DFT results

Crystal, Symmetry, Theory, Mean electron mass [m_e]
BiSbS2O6F2, #6, hybrid DFT (HSE06), 0.74